Calculated properties

1. stack of monoclinic HfO2(010) between TiN(001) electrodes with 7.5 more O per nm², interface 2: LAK (remark: one small model of the interface; the same calculation in HSE06 failed its lab check on electron barriers) hole Schottky barrier height at the metal/oxide interface 2.76 eV
2. a-HfO2 sandwiched between two W(110) electrodes, interface 1: DFT-PBEsol (remark: one small model of the interface; the same calculation in HSE06 failed its lab check on electron barriers) hole Schottky barrier height at the metal/oxide interface 2.88 eV
3. stack of orthorhombic Hf0.5Zr0.5O2 between TiN(111) electrodes with 5.6 more O per nm², interface 1: DFT (r2SCAN) (remark: one small model of the interface; the same calculation in HSE06 failed its lab check on electron barriers) hole Schottky barrier height at the metal/oxide interface 4.30 eV
4. stack of monoclinic HfO2(010) between Mo(110) electrodes with 5.6 more O per nm², interface 1: hybrid DFT (HSE06) (remark: one small model of the interface; this method failed its lab check on electron barriers) hole Schottky barrier height at the metal/oxide interface 3.96 eV